Crystal  Symmetry  Theory  Result
Ca2ScPd9  P4/mmm  DFT (r2SCAN)  nearest-neighbour Pd–Pd distance 2.78 Å; nearest-neighbour bond length d(Sc–Pd) 2.78 Å; nearest-neighbour bond length d(Ca–Pd) 2.87 Å
Tl$_2$NbOF$_5$  I4mm, No. 107  r2SCAN+rVV10  nearest-neighbour bond length d(Nb–O) 1.77 Å; nearest-neighbour bond length d(Nb–F) 1.94 Å; nearest-neighbour bond length d(Tl–F) 2.90 Å
Ba2AtBrF2  P4mm  r2SCAN+rVV10  nearest-neighbour bond length d(Ba–F) 2.63 Å; nearest-neighbour bond length d(Ba–Br) 3.40 Å; nearest-neighbour bond length d(Ba–At) 3.64 Å
Sc$_3$CoIn$_2$  P4/mmm, No. 123  DFT (r2SCAN)  nearest-neighbour bond length d(Sc–Co) 2.76 Å; nearest-neighbour bond length d(Sc–In) 3.10 Å
K$_5$AuO$_2$  Cmcm, No. 63  r2SCAN+rVV10  nearest-neighbour bond length d(K–O) 2.52 Å; nearest-neighbour bond length d(K–Au) 3.28 Å
LiBrF$_6$  C2/m, No. 12  r2SCAN+rVV10  nearest-neighbour bond length d(Br–F) 1.87 Å; nearest-neighbour bond length d(Li–F) 1.99 Å
Zr$_4$TiFe$_5$  P4/mmm, No. 123  DFT (r2SCAN)  nearest-neighbour bond length d(Ti–Fe) 2.66 Å; nearest-neighbour bond length d(Zr–Fe) 2.76 Å
ZnScInTe3  Pnma  r2SCAN+rVV10  nearest-neighbour bond length d(Zn–Te) 2.62 Å; nearest-neighbour bond length d(Sc–Te) 2.95 Å; nearest-neighbour bond length d(In–Te) 3.41 Å